Computed values

At the HSE06 ΔSCF on r2SCAN+rVV10 geometries level, a surface O atom (bonded to H and Si, and to Ti of the adsorbate; donating an H bond to O; 0.1 Å above the adsorbate-free surface's top heavy atom; one of 2 alike) beside intact adsorbed TiF4 on hydroxylated α-quartz SiO2(0001) (9.7 geminal OH/nm²) (adsorbate coverage of 0.70 per nm²) (remark: its lab check passed, but had no case like this) shows an O 1s BE (vs. E_vac of the adsorbate-free surface, one-point calibration to experiment) of 538.83 eV and an O 1s CLS relative to the substrate component of 0.85 eV.
According to DFT (PBEsol), the band of the bend of OH bonded to two Hf (the highest in wavenumber of 4 such; one mode per cell) at the reacting site after the step O-H* + HfCl4 → O-HfCl3* + HCl on hydroxylated m-HfO2(001) surface at a bridging OH coverage of 7.6 nm⁻² (in-plane cell area of 1.1 nm²) (remark: not checked against measurements; the product may have lower forms; rough, from few k-points) has a sum of the two in-plane components of the infrared intensity per cell of 140 km/mol.